Formula, Space group, Case, Functional, Remark, Result
amorphous indium gallium zinc oxide with an atomic ratio of In:Ga:Zn = 3:1:1, -, "O atom (bonded to 3 In; 3.92 Å from the defect) at an O vacancy (charge +2; the missing O was bonded to 3 In; nearest metals In at 2.6 Å, In at 2.6 Å, In at 2.7 Å, In at 3.1 Å and In at 3.5 Å)", r²SCAN, such values missed their lab check; a learned potential made the glass, nuclear quadrupole coupling constant C_Q of ¹⁷O 5.89 MHz; electric field gradient asymmetry parameter 0.59
"amorphous Si40C44H60 (SiC:H, [H] = 42 at.%)", -, "one CH4 molecule, passing through one cell's bottleneck ring (10 Si, 10 C), centered 1.29 Å from the nearest glass atom before insertion, nearest contact H···H = 1.69 Å", r²SCAN+rVV10, not checked against measurements; the glass is a bond-switching model, "activation energy for permeation, from the gas phase to the top of the easiest path through the glass 2.67 eV; percolation barrier for diffusion through the glass, measured from the deepest site 2.55 eV; zero-point energy (ZPE) correction to the energy barrier for permeation 0.16 eV"
gas-phase ion-pair dissociation e⁻ + SnCl2(NH2)2 → SnCl(NH2)2⁺ + Cl⁻ + e⁻, -, -, B2GP-PLYP-D3(BJ)//ωB97X-D3(BJ), not checked against measurements, thermodynamic threshold (T = 0 K) 7.50 eV
"AlMe3 adsorbed on 4H-SiC(0001), with one H on each top Si atom", -, "not dissociated, surface concentration 1.02E14 cm-2", r²SCAN+rVV10, -, "E_def,surf 0.01 eV; molecular deformation energy on adsorption 0.03 eV; E_int between the deformed adsorbate and surface -0.41 eV; change in nonlocal dispersion energy on adsorption -0.27 eV"
the reaction CH3NH2* → CH2NH2* + H* on Ni-terminated δ-Ni2Si(100) (axes b < a < c), -, -, RPBE//rev-vdW-DF2, not checked against measurements, "reaction energy relative to isolated adsorbed species, without coadsorbate interactions 0.76 eV"
"HCOOH(ads) → HCO(ads) + OH(ads) on Br-covered Mo(110), initial Br coverage 5.3 atoms nm⁻²", -, supercell area of 1.12 nm², harmonic transition-state theory on rev-vdW-DF2, "this method missed its lab check on clean surfaces' barriers; the layer rearranges into a higher form than its reference, and a lower one may exist", "log10(kf/s⁻¹) at 200 °C 10.8; log10(kf/s⁻¹) at 300 °C 11.2; log10(kf/s⁻¹) at 400 °C 11.5; log10 of the reverse rate coefficient in s⁻¹ per surface site at 300 °C, for unit coverages of the reacting species -1.7"
gas-phase silylation reaction SiH2Cl2 + Si2H6 → SiH3SiHCl2 + SiH4, -, -, transition-state theory with Eckart tunneling on PBE0-D3(BJ)//ωB97X-D3(BJ), not checked against measurements, log₁₀[k∞(100 °C)/(cm³ molec⁻¹ s⁻¹)] -46.5; log₁₀[k∞(200 °C)/(cm³ molec⁻¹ s⁻¹)] -39.7; log₁₀[k∞(300 °C)/(cm³ molec⁻¹ s⁻¹)] -35.3; log₁₀[k∞(400 °C)/(cm³ molec⁻¹ s⁻¹)] -32.2
amorphous indium gallium zinc oxide with an atomic ratio of In:Ga:Zn = 4:1:1, -, "In atom (neighbours O at 2.08, 2.13, 2.19 and 2.22 Å; H at 1.80 Å; nearest metal Zn at 3.04 Å; 1.8 Å from the defect) at an O vacancy holding one H (charge +1; as H on metal; the missing O was bonded to 2 In, 1 Ga and 1 Zn; nearest metals In at 2.1 Å, Ga at 2.1 Å, In at 2.2 Å, Zn at 2.4 Å and Zn at 3.4 Å)", LAK ΔSCF on r²SCAN geometries, "not checked against measurements; a learned potential made the glass; without the cell's charged background, about 0.2 eV higher per unit of positive charge", "In 3d chemical shift in binding energy, referenced to the average of all In sites in the defect-free film 0.28 eV"
wurtzite aluminum nitride, -, "substitutional Si impurity at the Al site (SiAl), charge 0, spin 1/2, about Cs symmetry, nucleus: Al with 4 N at 1.88 to 1.95 Å, 2.85 Å from the atom with the most spin, mean of 2 alike", PBEsol on HSE06 geometries, this charge is never the stable one, ²⁷Al quadrupolar coupling constant -2.91 MHz; integrated spin magnetization in the atom's Voronoi volume 0.084 electrons
the gas-phase reaction Cr(CO)3 → Cr(CO)2 + CO, -, -, r²SCAN-D4//PBE0-D3(BJ), this method missed its lab check; a ground state's spin is unsure, bond strength as the dissociation enthalpy at T = 298 K 137.6 kJ mol⁻¹
"a-InGaZnO4 (low density, 5.53 g/cc)", -, "O atom (bonded to 2 In and 1 Zn; to 3 In and 1 Zn without the defect; 3.77 Å from the defect) at an O vacancy (charge 0; the missing O was bonded to 2 In and 1 Ga; nearest metals In at 1.9 Å, In at 2.0 Å, Ga at 2.9 Å, Zn at 3.9 Å and Zn at 4.0 Å)", HSE06 on r²SCAN geometries, such values missed their lab check; a learned potential made the glass, nuclear quadrupole coupling constant C_Q of ¹⁷O 5.97 MHz
Mo2N (dimolybdenum nitride), I4_1/amd, "free-standing (101) slab, 0.75 nm thick,, 12-atomic-layer slab, Mo-terminated on both sides, unrelaxed spacing of 0.94 Å to the subsurface Mo/N layer, T = 300 K, transport along [010]", PBEsol + non-self-consistent spin-orbit coupling on rescaled r²SCAN geometries, not checked against measurements, G_ball/W 4.74 G₀/nm; ballistic conductance per unit cross-sectional area 0.492 ×10¹⁵ S/m²; ballistic conductance per unit area normalised by its bulk value 0.523; conductivity relative to bulk at the same constant relaxation time 0.369
"SiCl4 adsorbed on fluorinated MgO(111), with 13.1 bridging F per nm²", -, "coverage 1.09 per nm², intact", r²SCAN+rVV10, -, "q_ads (Bader, net) 0.02 e; vacuum level shift upon adsorption -0.02 eV"
overlayer of SiH3 on Si-terminated NiSi2(111), -, supercell area of 1.15 nm², r²SCAN+rVV10//rev-vdW-DF2, not checked against measurements, "mean formation energy per adsorbate at 7.8 per nm², against SiH4(g) and H2(g) -0.42 eV; mean formation energy per adsorbate at 8.7 per nm², against SiH4(g) and H2(g) -0.13 eV; mean formation energy per adsorbate at 9.5 per nm², against SiH4(g) and H2(g) 0.12 eV"
gas-phase reaction Ru(CO)4(OH2) → Ru(CO)3(OH2) + CO, -, -, a collision-limit estimate on ωB97M(2)//PBE0-D3(BJ), not checked against measurements, "log10(k∞,max/s⁻¹) at 200 °C 6.3; log10(k∞,max/s⁻¹) at 300 °C 8.3; log10(k∞,max/s⁻¹) at 400 °C 9.7"
bare Ru(0001) slab, -, "Si atom (in C5H16NSi2; bonded to N and 2 C, and to Ru of the surface) of reacted SiMe3(NHSiMe3) (split into C5H16NSi2 (on Ru) and CH3 (on Ru)), at a coverage of 0.99/nm²", RPBE ΔSCF on r²SCAN+rVV10 geometries, not checked against measurements; other products may be lower, "core-level Si 2p3/2 binding-energy shift (relative to Si bonded to N and 3 C in gaseous SiMe3(NHSiMe3), after adding the adsorbate-free surface's work function) -0.81 eV"